Task: estimate the r²SCAN molecular dynamics result for one impact of a neutral 25 eV Ar atom on (001) surface of monoclinic HfO$_2$, bare and reconstructed (incident along the normal, on a line that passes 1.65 Å from O 0.1 Å below the top and 1.17 Å from O 1.7 Å below the top, slab at 0 K, depths below the host's highest atom, negative above it) (remark: the total energy wasn't well conserved; one trajectory, not a mean).
Answer: ΔE$_{pot}$(t = 34.6 fs) 7.72 eV, ΔE$_{pot}$(t = 40.8 fs) 8.57 eV, ΔE$_{pot}$(t = 85.1 fs) 13.44 eV, ΔE$_{pot}$(t = 143.1 fs) 12.61 eV, ΔE$_{pot}$(t = 185.1 fs) 10.61 eV and ΔE$_{pot}$(t = 242.1 fs) 11.74 eV

Q: What does r²SCAN+rVV10 give for the reaction O-H* + GeH4 → O-GeH3* + H2 (first ligand exchange) on α-cristobalite SiO2(101) with 4.9 single silanols per nm² (1.63 nm² cell) (remark: charges from the smooth valence density)?
A: The net Bader charge of the reacting O at the TS is -1.46 e and the net Bader charge of the reacting Ge at the TS is 1.49 e.

Task: estimate the optB88-vdW on rev-vdW-DF2 geometries result for an ordered monolayer of the phosphonic acid C6H6F9O3P (R-PO(OH)2 → RPO3H* + ½ H2, R = 1H,1H,2H,2H-perfluorohexyl) on clean rhodium (111) surface (2.68 molecules per nm², 1 per cell) (remark: this kind of calculation missed its lab check; such changes were mostly too negative; noisy by about 0.05 eV).
Answer: work function shift ΔΦ on coating -0.06 eV

Q: What does RPBE//rev-vdW-DF2 give for the reaction AlCl3* → AlCl2* + Cl* on Al-terminated γ-TiAl(110) precovered with 19.0 Ti per nm² (1.37 nm² cell) (remark: no saddle, as the path falls straight to the products; a reactant or product has no intact minimum; further bonds break past the saddle)?
A: The E$_{max}$ of the proposed path vs. gas-phase reactant is -3.78 eV.

Q: What does CCSD(T)//ωB97X-D3(BJ) give for gaseous Hf(EtCp) (name: (ethylcyclopentadienyl)hafnium) (remark: not checked against measurements; a ground state's spin is unsure; spin-contaminated)?
A: The negative-ion vertical detachment energy is 0.37 eV.

Task: estimate the rev-vdW-DF2 result for the reaction AlH(CH3)2* → Al(CH3)2* + H* on Al-terminated Al3Ti(110) precovered with 15.0 F per nm² (1.4 nm² cell) (remark: this method missed its lab check on clean surfaces' barriers; the surface itself rearranges; the layer has a lower arrangement that the search missed; the saddle has no imaginary mode on a rigid slab; may include a further rebuilding of the surface).
Answer: activation energy of the reverse reaction from the separately adsorbed products 1.57 eV

Q: What does r²SCAN+rVV10 give for Si$_{0.5}$Ge$_{0.5}$(100) p(2×2) buckled-dimer surface with 13.1 Br atoms nm⁻² adsorbed on the initially clean surface (1.23 nm² cell) (remark: a rebuilt layer, which a real surface needn't reach; one random arrangement of the alloy)?
A: The mean net atomic charge (Bader) before modification, surface Ge that gains 1 added Br neighbors is 0.06 e, the mean length of the intact back bonds to Ge, Si before the modification (surface Ge bonded to 1 Br of the added atoms) is 2.510 Å and the mean length of the intact back bonds to Ge, Si after the modification (surface Ge bonded to 1 Br of the added atoms) is 2.504 Å.

Task: estimate the r2SCAN meta-GGA result for an O atom (bonded to 4 In; 3.53 Å from the defect) at interstitial H (charge -1; as H on metal; nearest metals Zn at 1.7 Å, In at 1.9 Å, Zn at 2.9 Å, Zn at 3.3 Å and Zn at 3.4 Å) in amorphous In-Zn oxide (In:Zn = 1:1) (remark: not checked against measurements; a learned potential made the glass; usually not the lowest form at this charge; includes a lasting rearrangement of the glass; without the cell's charged background, about 0.2 eV higher per unit of positive charge; with the core hole its sign may differ).
Answer: initial-state O 1s core-level shift (CLS) from the mean O binding energy in the defect-free film 0.19 eV and O 1s binding energy shift in the initial-state approximation, relative to the same atom without the defect 0.06 eV

Task: estimate the r²SCAN+rVV10 result for the reaction CdI2* → Cd vacancy + CdI2(g) at a top Cd atom (originally bonded to 7 F) on (111) CdF$_2$ (1.50 nm² cell) (remark: not checked against measurements; a state may be metastable).
Answer: energy cost of releasing the etch product from the surface into the gas phase 4.55 eV

Task: estimate the HSE06 on r²SCAN geometries result for an O atom (bonded to 2 Ga; 2.99 Å from the defect) at an O vacancy (charge +2; the missing O was bonded to 2 Ga and 1 Zn; nearest metals Ga at 2.1 Å, Ga at 2.4 Å, Ga at 2.8 Å, Ga at 3.0 Å and Zn at 3.2 Å) in amorphous indium gallium zinc oxide with an atomic ratio of In:Ga:Zn = 1:4:1 (remark: such values missed their lab check; a learned potential made the glass; the sign means little, as η is near 1).
Answer: electric quadrupole coupling constant C_Q of the O-17 nucleus 4.96 MHz

Task: estimate the r²SCAN molecular dynamics result for the recoil ejection of Si from the surface of Si(100)-(2×1):F with one F per dimer Si atom (kick along the outward normal to the Si atom, which has 4 Si-Si bonds to the surface and lies 2.71 Å below the highest atom, 1.18 nm² cell at 0 K, one trajectory after a recoil of 13.61 eV).
Answer: ΔE$_{pot}$(t = 5.68 fs) 1.57 eV, ΔE$_{pot}$(t = 11.96 fs) 4.13 eV, ΔE$_{pot}$(t = 17.87 fs) 5.30 eV, ΔE$_{pot}$(t = 25.79 fs) 6.60 eV, ΔE$_{pot}$(t = 34.72 fs) 7.63 eV and ΔE$_{pot}$(t = 44.52 fs) 8.20 eV

Task: estimate the RPBE on rescaled r²SCAN geometries (VASP) result for substitutional Si on the Sc sublattice at an anti-phase boundary on (111) in Al$_3$Sc (Pm$\bar{3}$m) (with a shift of 1/2[1-10], relative to its site in the bulk) (remark: not checked against measurements; the reference site may not be converged).
Answer: site energy at 1.2 Å from the fault center with 11 Al and 1 Sc neighbors -0.844 eV and site energy at 3.5 Å from the fault center with 12 Al neighbors -0.247 eV

Q: What does ωB97M-V/C-PCM//B3LYP-D4 give for HF-mediated Si–Ge bond scission in the SiGe model cluster Si(OH)$_3$-Ge(SiH$_3$)$_3$ in water (3 further explicit waters, etchant at 1 mol/L, associative path) (remark: this method missed its lab check; the change with temperature is unreliable; ωB97M-V's barriers for Ge and SiGe are far above those from measured etch rates)?
A: The log10 of the reaction rate per bond in 1/s from the Eyring equation at 80 °C with 1 M etchant is 1.6.

Task: estimate the r2SCAN meta-GGA result for a free-standing 0.45 nm diameter [100] nanowire of PdSi (Pnma) (6 atoms per repeat, as Pd3Si3) (remark: not checked against measurements; partly reconstructed from the ideal cut).
Answer: excess energy with respect to bulk at 0 K 1.327 eV atom⁻¹ and energy relative to bulk, normalised to the nominal surface area (T = 0 K) 1.62 J/m^2

Task: estimate the DFT (PBEsol) result for the band of the umbrella of CH3 bonded to Si (3 modes per cell) at the reacting site before the step O-SiMe3* + ZnEt2 → O-ZnEt* + SiMe3Et (earlier: SiMe3(NMe2) binds at O-H and loses NMe2 as HNMe2) on hydroxylated α-Al2O3(0001), with 15.3 bridging OH per nm² (1.4 nm² cell) (remark: not checked against measurements; rough, from few k-points).
Answer: absolute IR intensity A per cell (E ∥ surface, both directions summed) 99 km/mol

Q: What does r2SCAN meta-GGA give for interstitial O in amorphous Ga-Zn oxide (Ga:Zn = 1:2) (mean over sites, Fermi level at the conduction band minimum, against ½O2) (remark: a learned potential made the glass; not checked against measurements, and a related check on crystals missed)?
A: The E$_f$ (q = 0) is 0.63 eV and the E$_f$ (q = -2) is -1.60 eV.

Q: What does transition-state theory on RPBE with PBEsol's prefactor give for a single Fe atom adsorbed at the B step edge (triangular microfacet) of Hf(0001) (remark: the same calculation in r2SCAN+rVV10 missed its lab check on barriers; the adatom is metastable, as it's lower once it enters or rearranges the surface; functionals disagree on its spin)?
A: The rate constant k(25 °C) per path for hops along the step's lower edge is 6.5e+10 s⁻¹ and the rate constant k(100 °C) per path for hops along the step's lower edge is 1.4e+11 s⁻¹.

Q: What does ωB97M-V/C-PCM//B3LYP-D4 give for aqueous Si–N hydrolysis of the SiF$_3$-N(SiH$_3$)$_2$ cluster model of SiN_x with water as the attacking species (4 further explicit waters, in pure water, associative path) (remark: this method missed its lab check)?
A: The reactant-complex free energy at 25 °C, referenced to the free reactants is 34.0 kJ mol⁻¹, the ΔG of the first intermediate (adduct) vs. separated reactants at 25 °C is 18.3 kJ mol⁻¹, the Gibbs free energy change from the isolated reactants to the second transition state (hydrogen transfer) at 25 °C is 22.4 kJ mol⁻¹, the Gibbs free energy of the second intermediate (adduct) relative to the separated reactants at 25 °C is 19.8 kJ mol⁻¹, the G(TS3, H transfer) − G(isolated reactants) at 25 °C is 41.7 kJ mol⁻¹ and the relative Gibbs energy of intermediate 3 (adduct, 25 °C, separated reactants = 0) is 13.1 kJ mol⁻¹.

Task: estimate the BEEF-vdW + harmonic transition-state theory on rescaled rev-vdW-DF2 geometries and vibrations result for P diffusion into the Si-terminated hexagonal MoSi$_2$(10$\bar{1}$1) surface (1.4 P atoms/nm², from its most stable site on the surface to that up to 2.15 Å deep) (remark: not checked against measurements; the saddle leads to a state with a displaced host atom).
Answer: rate constant at 200 °C expressed as log₁₀(k/s⁻¹) -36.8, rate constant at 300 °C expressed as log₁₀(k/s⁻¹) -28.2 and rate constant at 400 °C expressed as log₁₀(k/s⁻¹) -22.1

Task: estimate the HSE06 on r²SCAN geometries result for a Zn atom (neighbours O at 1.93, 1.94 and 2.01 Å; nearest metal Ga at 2.71 Å; 2.25 Å from the defect) at an O vacancy holding one H (charge 0; as H on metal; the missing O was bonded to 1 In, 1 Ga and 1 Zn; nearest metals Ga at 1.3 Å, Zn at 2.2 Å, In at 2.3 Å, In at 3.1 Å and Ga at 3.5 Å) in InGaZnO$_4$ (amorphous, quench rate = 270 K/ps) (remark: a learned potential made the glass; it may ionize in a larger cell; this form is never the stable one in HSE06).
Answer: s-orbital spin population in the atom's PAW sphere 0.029 electrons, p contribution to the atom's net spin in its projector augmented-wave (PAW) sphere 0.038 electrons and d-projected spin population within the atomic PAW sphere 0.017 electrons

Q: What does r²SCAN + Kubo-Greenwood on PBEsol geometries give for randomly placed Hf atoms on W sites in W (Im-3m) (12.0 per 100 lattice sites, atoms at rest, averaged over directions) (remark: spin-orbit coupling, which is left out, would probably raise it)?
A: The ρ$_0$ is 18.3 μΩ cm and the concentration-normalised residual resistivity of the defects is 1.5 μΩ cm per % of sites.

Task: estimate the DFT (PBEsol) result for the band of the Ga-N stretch of N bonded to two C and Ga (mixed with the motion of the slab's own bonds; skeletal bend at N bonded to two C and Ga; the lower in wavenumber of 2 such; one mode per cell) at the reacting site after the step SiMe3(NMe2) → SiMe3* + NMe2* on bare GaAs(110) (1.4 nm² cell) (remark: the product may have lower forms).
Answer: harmonic frequency 316 1/cm

Task: estimate the r2SCAN meta-GGA result for Cl on O's site in amorphous Ga-Zn oxide (Ga:Zn = 1:5) (mean over sites) (remark: a learned potential made the glass; not checked against measurements).
Answer: Fermi level, counted upwards from the conduction band minimum, at which the ion takes two electrons and parts into a neutral O vacancy and a distant ion (charge +1) 0.41 eV

Task: estimate the DFT (PBEsol) result for a substitutional hafnium impurity at the gallium site in GaSb (charge +1) (remark: the host's gap nearly or wholly closes in this functional).
Answer: direction-independent on-site spring constant k of hafnium 10.9 eV/Å²